Computed values

non-crystalline InGaZnO$_4$, Zn atom (with a share of the trapped electrons; neighbours O at 1.99, 2.02 and 2.03 Å; nearest metal In at 2.55 Å; 5.51 Å from the defect) at interstitial H (charge -1; as a hydroxyl; nearest metals Zn at 2.5 Å, Ga at 2.6 Å, Ga at 2.6 Å, Zn at 2.7 Å and In at 3.0 Å) by r²SCAN (remark: a learned potential made the glass; it may ionize in a larger cell; metals trap two of the electrons, and in HSE06 such forms are almost never as stable as charge +1; includes a lasting rearrangement of the glass) => s-electron gain inside the atomic sphere vs. the same atom with no defect 0.08